Calculations on Ni (331) (Fm-3m) (vicinal to (111), no surface reconstruction) with r2SCAN+rVV10 on rescaled PBEsol geometries (remark: not checked against measurements) yield an E_vac − E_F of 4.5 eV. As measured, Ni (Fm-3m) has a work function of 5 eV (approximate, surface before oxidation).